Simulation summary

| crystal | space group | system | theory | electron affinity [eV] | experiment |
|---|---|---|---|---|---|
| BaCP2 | R-3m | (10-10) surface, 9.0 Å film | LAK | 3.61 | - |
| LiScS₂(112̄0) | R3̄m | 5.5 Å slab | DFT-PBE | 3.85 | - |
| ordered Sn₀.₂₅Ge₀.₇₅(112̄0) | P3m1 | slab thickness 10.4 Å, H-passivated | DFT-r2SCAN | 3.52 | - |
| α-vanadium pentoxide(010) | - | 17.5 Å slab | DFT-PBEsol | 5.63 | V2O5 (Pmmn): electron affinity 6.46 eV |
| silver bismuth sulfide (AgBiS₂) | R3̄m | (112̄0) surface, 8.3 Å slab | PBEsol+D3(BJ) | 3.50 | - |
| ordered Ga₀.₅Al₀.₅N(112̄0) | P3m1 | 7.9 Å slab | HSE06@PBE | 3.30 | - |
| Zn5S4Se | Cm | (010) surface, 7.7 Å film | DFT-PBEsol | 3.62 | - |
| WSSe | P3̄m1 | nanosheet, 4-layer-thick film | DFT-PBE | 3.56 | - |
| In3PAs2 | C2 | (100) surface, 18.9 Å film | DFT (LDA) | 4.61 | - |
| 2H delafossite AuAlO₂(101̄0) | - | 7.6 Å slab | HSE06@PBE | 4.16 | - |
| gallium selenide (GaSe) | - | nanosheet | DFT-r2SCAN | 3.80 | - |
| Al₂CTe(112̄0) | R3m | 5.4 Å slab | DFT-PBEsol | 4.25 | - |